Simulation summary

When diethylzinc adsorbed on a full inhibitor layer of aniline (bound by aniline + OH* → C6H6N* + H2O; 4.5 per nm²), less one molecule per cell, on amorphous Al2O3 film surface with an areal OH density of 7.2/nm² (1.11 nm² supercell) is calculated with r²SCAN+rVV10 (remark: crowded by its periodic images; one patch of a glass that a learned potential made; the slab has a lower form), the d_min(Zn_molecule–H_inhibitor) is 2.71 Å, the Δz of the precursor's Zn from the undisturbed layer's top heavy atom, positive above it is 1.0 Å and the adsorbate net charge from Bader analysis is -0.02 e.